(100) ordered Sn₀.₅Si₀.₅ surface (Pmma), H-passivated thin film, t = 10.5 Å by PBE+D3(BJ) → VBM depth below vacuum 4.5 eV
InGaSSe (P3m1), sheet, 2 layers by PBE+D3(BJ) (remark: doubtful) → VBM depth below vacuum 5.5 eV
S1 Se1 Zr1 (C2/m), 2D slab, 2 ML by r²SCAN+D3(BJ) → VBM depth below vacuum 6.2 eV
(11-20) As1 Ga2 N1 surface (P3m1), 3.6 Å thick layer by DFT-PBE → VBM depth below vacuum 5.3 eV
(001) trirutile-type MgTa₂O₆ surface, 18.4 Å thick layer by HSE06@PBE → VBM depth below vacuum 8.7 eV
(110) zinc blende CdS surface, 18.6 Å thick layer by WC → VBM depth below vacuum 6.0 eV [experimental value: CdS (phase not stated): ionisation energy = 6.7 eV (single crystal, (110) face, 1x1 surface)]
rock-salt RbCl (Fm-3m), (001) surface, 16.7 Å film by MS2 → VBM depth below vacuum 6.2 eV
(110) Cu1 In1 Te2 surface (I-42d), 4.4 Å thick layer by hybrid DFT (HSE06) → VBM depth below vacuum 5.3 eV